non-crystalline In–Ga–Zn oxide with [In]:[Ga]:[Zn] = 1:4:1, Ga atom (neighbours O at 1.85, 1.91, 1.92 and 2.03 Å; H at 1.87 Å; nearest metal Ga at 2.86 Å; 1.87 Å from the defect) at an O vacancy holding two H (charge +1; as H2; the missing O was bonded to 1 In and 2 Ga; nearest metals Ga at 2.1 Å, In at 2.5 Å, Ga at 2.6 Å, Ga at 2.9 Å and Ga at 3.4 Å)
functional: HSE06 on r2SCAN geometries
remark: a learned potential made the glass; this form is never the stable one in HSE06
l = 0 component of the spin population in the atom's PAW augmentation sphere: 0.031 electrons
on-site p spin magnetisation within the PAW radius: 0.057 electrons
d component of the site-projected spin magnetisation (PAW sphere): 0.018 electrons

gas-phase dissociative electron attachment e⁻ + thd → (CH3)3CCCHC(O)C(CH3)3⁻ + O, parent molecule: the neutral radical of the 2,2,6,6-tetramethyl-3,5-heptanedionato ligand
functional: B2GP-PLYP-D3(BJ)//ωB97X-D3(BJ)
remark: not checked against measurements
0 K thermochemical threshold energy: 3.78 eV

reaction Al(CH3)3F* → Al(CH3)3* + F* on Al-terminated RuAl(100) precovered with 16.7 F per nm², 1.07 nm² cell
functional: r2SCAN+rVV10//rev-vdW-DF2
remark: the same calculation in rev-vdW-DF2 missed its lab check on clean surfaces' barriers; the barrier may be far too high, as the path may not begin at the reactant's lowest pose; the saddle has no imaginary mode on a rigid slab; the surface itself rearranges; the layer rearranges into a higher form than its reference, and a lower one may exist; the search may have missed a lower arrangement of the layer; it binds differently on the clean surface
coverage-induced shift of the transition-state energy from its clean-surface value, both relative to the gas phase: 2.76 eV

gas-phase reaction AlH2(NMe2) → AlH(NMe2) + H
functional: PBE0-D3(BJ)
remark: not checked against measurements
bond dissociation enthalpy (BDE) at 298 K: 338.3 kJ mol⁻¹
reaction entropy change at 298 K, 1 bar: 122 J/(mol K)

P42/nmc tetragonal HfO2 containing 37.5% tin on the metal sites, stress-free, one quasi-random Hf20Sn12O64 cell
functional: r2SCAN+rVV10
remark: the tetragonal cell is distorted, and is tetragonal only on average
mean Born dynamical charge of Sn: 4.38 e
mean Born dynamical charge of Hf: 5.17 e
mean Born dynamical charge of O: -2.44 e

gaseous CuF, 10 Pa in 100 Pa of N2
functional: unimolecular rate theory on ωB97M(2)//PBE0-D3(BJ)
remark: the same calculation in ωB97M-V missed its lab check on main-group rates
log k upper limit (base 10, k in s⁻¹) for total one-step unimolecular decomposition at 100 °C: -49.9
log k upper limit (base 10, k in s⁻¹) for total one-step unimolecular decomposition at 200 °C: -37.9
log k upper limit (base 10, k in s⁻¹) for total one-step unimolecular decomposition at 300 °C: -30.1
log k upper limit (base 10, k in s⁻¹) for total one-step unimolecular decomposition at 400 °C: -24.7

[1-210] symmetric tilt grain boundary with (10-15) boundary plane in hcp Hf
functional: r2SCAN
remark: not checked against measurements; may depend on the cell's size
ideal fracture energy referenced to plain, relaxed crystal surfaces: 3.08 J/m2

Au1 Lu2 [Pnma], r2SCAN structure, axes b < a < c
functional: PBEsol
vF (Fermi-surface average): 2.92 ×10⁵ m/s

NCO⁻ formation from TeCl(NCO) by gas-phase DEA with loss of neutral TeCl
functional: r2SCAN-D4//ωB97X-D3(BJ)
remark: not checked against measurements
0 K thermochemical threshold energy: -0.96 eV

a-SiO2 with an OH site density of 4.1 sites/nm², (cyclopentadienyl)tris(dimethylamido)hafnium adsorbed on a full inhibitor layer of 1,2,4-triazole (bound by triazole + OH* → C2H2N3* + H2O; 3.4 per nm²), less one molecule per cell,, 1.45 nm² cell
functional: rev-vdW-DF2//r2SCAN+rVV10
remark: not checked against measurements; one patch of a glass that a learned potential made; the slab has a lower form
molecular E_ads, negative for exothermic adsorption: -0.86 eV

water-induced Ge–Ge bond scission in the Ge(GeH3)(OH)2-GeH3 cluster model of germanium in aqueous solution, 3 further explicit waters, in pure water, associative path
functional: PBE0-D3(BJ)/SMD//B3LYP-D4
remark: this method missed its lab check; in ωB97M-V/SMD it lies below a neighboring minimum, so is no barrier from that side
ΔG‡(TS1) vs. separated reactants (Ge–O formation + H transfer, 25 °C): 94.5 kJ mol⁻¹
free energy of the third transition state (2 hydrogen transfers) relative to the isolated reactants at 25 °C: 123.1 kJ mol⁻¹

beta-silicon nitride, erbium dopant on a silicon site (Er_Si), charge -1, no free-carrier scattering, 1e20 defects/cm³
functional: HSE06 (partly with r2SCAN force constants) + T-matrix and Boltzmann transport
remark: the same calculation in r2SCAN missed its lab check on dopants that give free carriers; the defect's scattering is probably a little low; this method makes the pure crystal's conductivity far too high
mode-averaged phonon-defect scattering rate at ν = 2 THz: 56 ns⁻¹
mode-averaged phonon-defect scattering rate at ν = 3 THz: 560 ns⁻¹
mode-averaged phonon-defect scattering rate at ν = 4 THz: 230 ns⁻¹
mode-averaged phonon-defect scattering rate at ν = 6 THz: 180 ns⁻¹
mode-averaged phonon-defect scattering rate at ν = 8 THz: 190 ns⁻¹
mode-averaged phonon-defect scattering rate at ν = 12 THz: 160 ns⁻¹

gas-phase reaction TaH → Ta + H
functional: a collision-limit estimate on PBE0-D3(BJ)
remark: not checked against measurements; spin-orbit coupling is treated only roughly; a ground state's spin is unsure
log10 of an upper bound on the high-pressure rate constant in s⁻¹ at 200 °C: -10.0
log10 of an upper bound on the high-pressure rate constant in s⁻¹ at 300 °C: -5.6
log10 of an upper bound on the high-pressure rate constant in s⁻¹ at 400 °C: -2.6

adsorbed HBr on Si-terminated NbSi2(10-12)
functional: rev-vdW-DF2
length of the Br–H bond in the adsorbed state: 1.47 Å

the reaction SiI3CH3* → SiI2CH3* + I* on Si-terminated TiSi(210) (axes b < c < a)
functional: harmonic transition-state theory on optB88-vdW//rev-vdW-DF2
remark: the same calculation in rev-vdW-DF2 missed its lab check on barriers; an adsorbate has partly split; the saddle is mainly another motion than the bond's breaking
log10 of the rate constant of the forward reaction in s⁻¹ at 200 °C: 12.2
log10 of the rate constant of the forward reaction in s⁻¹ at 300 °C: 12.2
log10 of the rate constant of the forward reaction in s⁻¹ at 400 °C: 12.2

wurtzite aluminum nitride [P6_3mc], calcium dopant on an aluminum site (Ca_Al), net spin 2 μB at charge +1 and 1 μB at charge 0
functional: DD-r2SCAN
mass-weighted displacement ΔQ between charge states +1 and 0: 1.46 amu^½ Å
maximum atomic displacement between charge states +1 and 0: 0.14 Å

P42/nmc tetragonal ZrO2 containing 6.25% germanium on the metal sites, clamped to the polar phase's (001) plane at +1% biaxial strain, in its own lowest orientation, one quasi-random Zr30Ge2O64 cell
functional: r2SCAN+rVV10
remark: not checked against measurements; the tetragonal cell is distorted, and is tetragonal only on average
mean electronic dielectric constant: 4.95

p(2×2) asymmetric-dimer reconstruction of clean Si(100), surface Si atom (bonded to 3 Si, and to Cl of the adsorbate; 0.4 Å below the adsorbate-free surface's top heavy atom) beside intact adsorbed AlMe2Cl, coverage 0.85 per nm²
functional: r2SCAN on r2SCAN+rVV10 geometries
remark: partly dissociated, with a bond stretched by over 18%; at best metastable, as a reacted form is lower
ground-state Bader charge of Si: 0.23 e
Bader charge on core-ionised Si, counting the hole's positive charge: -0.65 e

Al(N(CH3)2)Cl2 adsorbed on the aluminum-terminated (110) surface of γ-phase TiAl
functional: detailed balance with unit sticking on optB88-vdW//rev-vdW-DF2
remark: the same calculation in rev-vdW-DF2 missed its lab check on binding energies
lg(k_des/s⁻¹) at T = 200 °C: -7.2
lg(k_des/s⁻¹) at T = 300 °C: -2.8
lg(k_des/s⁻¹) at T = 400 °C: 0.2

CH2CHCHCH2 adsorbed on Rh(111)
functional: rev-vdW-DF2
change in zero-point energy upon adsorption: 0.04 eV
net Bader charge of the adsorbate: -0.07 e
ΔΦ (after minus before adsorption) at one adsorbate per 1.01 nm²: -0.81 eV
highest adsorbate normal-mode frequency (harmonic approximation): 3091 cm^-1

Al1 Ir1 [Pm-3m], aluminum-site vacancy (V_Al)
functional: RPBE
remark: the same calculation in r2SCAN missed its lab check on diffusion in compounds
Em: 2.21 eV

NiSi [Pnma], Fe migration by the interstitial mechanism, axes b < a < c
functional: PBEsol on r2SCAN geometries
local magnetic moment on Fe in the most stable configuration: 0.0 μB

antiparallel bilayer HfSe2 sliding from AbC AcB to AbC BaC stacking, under a vertical pressure of 1 GPa, sites lettered from the bottom, anions in capitals
functional: HSE06-D3(BJ) on r2SCAN+rVV10 geometries
remark: not checked against measurements
change in the electrostatic potential step (top vacuum minus bottom vacuum): -122.7 mV
out-of-plane 2D switchable polarisation (magnitude of ΔPz/2): 0.543 pC/m

decomposition of surface-bound Ru(CH3NC(CH3)NCH2) to adsorbed Ru and adsorbed CH3NC(CH3)NCH2 on ruthenium (10-11)
functional: RPBE//rev-vdW-DF2
remark: this method puts whole depositions too far uphill
reaction energy at infinite separation of the adsorbed species: -0.20 eV

InP [F-43m], in tension along [110], other stresses relaxed
functional: r2SCAN
dilatation at 15% applied strain in tension: 4.7 %
dilatation at 17.5% applied strain in tension: 5.0 %
dilatation at 20% applied strain in tension: 5.0 %
dilatation at 22.5% applied strain in tension: 4.7 %
dilatation at 24.1% applied strain in tension: 4.1 %
dilatation at 25% applied strain in tension: 3.5 %

the reaction SiCl2N(C(CH3)(NCH3))(CH3)* → Me-amd* + SiCl2* on Si-terminated CoSi2(111), Me-amd: N,N'-dimethylacetamidinate
functional: r2SCAN+rVV10//rev-vdW-DF2
remark: not checked against measurements
reaction energy at infinite separation of the adsorbed species: 0.25 eV

amorphous In-Ga-Zn oxide (In:Ga:Zn = 2:1:1), Zn atom (bonded to 4 O; 3.00 Å from the defect) at an O vacancy (charge 0; the missing O was bonded to 1 Ga and 2 Zn; nearest metals Ga at 1.6 Å, Zn at 1.6 Å, Zn at 2.8 Å, Zn at 3.0 Å and Zn at 3.3 Å)
functional: r2SCAN
remark: not checked against measurements; a learned potential made the glass; with the core hole its sign may differ
Zn 1s binding energy shift in the initial-state approximation, relative to the Zn mean in the pristine film: -0.02 eV
initial-state contribution to the Zn 1s binding energy shift, referenced to the same atom with no defect present: 0.28 eV

unsupported (001) nanosheet comprising 8 cationic layers of t-ZrO2 (P42/nmc), indexed on a 3.6 × 3.6 × 5.2 Å cell, with 2 H2O taken up on each face per 26 Å² cell
functional: r2SCAN+rVV10
remark: not checked against measurements; it may have no barrier to the lower form; only metastable
average bond length of 4-fold coordinated surface O: 2.22 Å
Bader partial charge averaged over surface oxygen atoms bridging 4 cations: -1.34 e
average bond length of surface OH bridging 2 metal atoms: 2.22 Å
mean Bader charge qB of surface OH species shared by 2 metal centres: -0.68 e

non-crystalline In–Ga–Zn oxide with [In]:[Ga]:[Zn] = 1:3:6, Ga atom (neighbours O at 1.85, 1.86 and 1.90 Å; nearest metal Zn at 3.08 Å; 2.06 Å from the defect) with the most spin in its sphere at an O vacancy (charge +1; the missing O was bonded to 1 In, 1 Ga and 1 Zn; nearest metals Ga at 2.1 Å, In at 2.1 Å, Zn at 2.5 Å, Zn at 3.2 Å and Ga at 3.4 Å)
functional: LAK on r2SCAN geometries
remark: not checked against measurements; a learned potential made the glass; the isotropic part lacks core polarization; this form is never the stable one in HSE06
A_iso(⁶⁹Ga): 2624 MHz
⁶⁹Ga hyperfine tensor eigenvalue closest to zero: 2554 MHz
⁶⁹Ga HFC tensor principal value of intermediate magnitude: 2555 MHz
⁶⁹Ga hyperfine principal value (largest in magnitude): 2764 MHz

the gas-phase dissociation SbFCl⁺ → SbCl + F⁺
functional: ωB97M-V//ωB97X-D3(BJ)
remark: not checked against measurements
D(0 K): 13.32 eV

Mg-substituted polar orthorhombic Hf0.5Zr0.5O2 with Mg on 6.25% of cation sites and 3.12% of the O sites vacant to compensate it, stress-free, one quasi-random Hf15Zr15Mg2O62 cell, uniform polarization reversal through the tetragonal structure
functional: LDA
remark: the same calculation in r2SCAN+rVV10 missed its lab check; the tetragonal structure is distorted; real films switch at far lower fields
intrinsic coercive field from the maximum slope of the switching path, forward: 9.1 MV/cm
theoretical intrinsic coercivity from the steepest slope of the polarization-reversal path, backward: 7.9 MV/cm

N DB with three Ga back bonds near the HfO2/(0001) GaN interface, 1.3 Å into the GaN from interface 2, the N face, (000-1), of GaN against HfO2
functional: HSE06
remark: one site in one model; the defect moves or rebonds away from this site; this method failed its lab check on Si and SiC
(+1/-1) charge transition level above the VBM of GaN: 1.51 eV
Ec − E(+1/-1), GaN: 1.70 eV
(+1/-1) charge transition level above the a-HfO2 VBM: 2.18 eV
(+1/-1) charge transition level below the CBM of amorphous HfO2: 3.37 eV